Q: What does r²SCAN give for Cu$_2$ZnO$_4$ in I4$_1$/a, tetragonal?
A: The electron DOS mass m$_{de}$ is 9.0 mₑ, the 300 K effective density of conduction-band states N$_C$ is 6.7e+20 cm⁻³, the energy of the next conduction band above the lowest one is 0.42 eV, the effective mass (holes) is 7.1 mₑ, the effective hole mass for density of states calculations is 23 mₑ and the effective valence band density of states (300 K) is 2.8e+21 cm⁻³.

Q: What does r2SCAN+rVV10 give for CsRbSiTe2S in C2/m?
A: The electron DOS mass m$_{de}$ is 1.2 mₑ, the 300 K effective density of conduction-band states N$_C$ is 3.1e+19 cm⁻³, the energy of the next conduction band above the lowest one is 0.34 eV, the effective mass (holes) is 1.7 mₑ, the effective hole mass for density of states calculations is 1.9 mₑ and the effective valence band density of states (300 K) is 6.5e+19 cm⁻³.

Q: What does r²SCAN give for K$_4$Mo$_2$O$_6$S$_2$·3H$_2$O in C2/c, monoclinic?
A: The electron DOS mass m$_{de}$ is 6.5 mₑ, the 300 K effective density of conduction-band states N$_C$ is 4.2e+20 cm⁻³, the energy of the next conduction band above the lowest one is 0.00 eV, the effective mass (holes) is 19 mₑ, the effective hole mass for density of states calculations is 14 mₑ and the effective valence band density of states (300 K) is 1.3e+21 cm⁻³.

Task: estimate the r2SCAN+rVV10 result for C$_4$H$_4$Li$_2$O$_6$ in P2$_1$/c, monoclinic.
Answer: electron DOS mass m$_{de}$ 2.5 mₑ, 300 K effective density of conduction-band states N$_C$ 9.8e+19 cm⁻³, energy of the next conduction band above the lowest one 0.27 eV, effective mass (holes) 3.4 mₑ, effective hole mass for density of states calculations 7.4 mₑ and effective valence band density of states (300 K) 5.1e+20 cm⁻³

Task: estimate the r²SCAN result for YWN$_3$ in P2$_1$/m, monoclinic.
Answer: electron DOS mass m$_{de}$ 0.69 mₑ, 300 K effective density of conduction-band states N$_C$ 1.4e+19 cm⁻³, energy of the next conduction band above the lowest one 0.78 eV, effective mass (holes) 1.1 mₑ, effective hole mass for density of states calculations 2.6 mₑ and effective valence band density of states (300 K) 1e+20 cm⁻³

Task: estimate the r²SCAN result for HoBi2O4I in P4/mmm.
Answer: electron DOS mass m$_{de}$ 0.25 mₑ, 300 K effective density of conduction-band states N$_C$ 3.2e+18 cm⁻³, energy of the next conduction band above the lowest one 1.73 eV, effective mass (holes) 0.75 mₑ, effective hole mass for density of states calculations 3.3 mₑ and effective valence band density of states (300 K) 1.5e+20 cm⁻³

Task: estimate the r2SCAN+U+rVV10 result for InTiVBr6 in C2.
Answer: electron DOS mass m$_{de}$ 6.9 mₑ, 300 K effective density of conduction-band states N$_C$ 4.6e+20 cm⁻³, spacing of the two lowest conduction bands in the spin channel of the CBM 0.01 eV, energy of the opposite-spin conduction band minimum above the CBM 0.72 eV, effective mass (holes) 2.4 mₑ and effective hole mass for density of states calculations 1.5 mₑ

Task: estimate the r2SCAN+rVV10 result for Fr4I3Cl in Cmmm.
Answer: electron DOS mass m$_{de}$ 0.33 mₑ, 300 K effective density of conduction-band states N$_C$ 4.7e+18 cm⁻³, energy of the next conduction band above the lowest one 0.63 eV, effective mass (holes) 6.4 mₑ, effective hole mass for density of states calculations 7.4 mₑ and effective valence band density of states (300 K) 5e+20 cm⁻³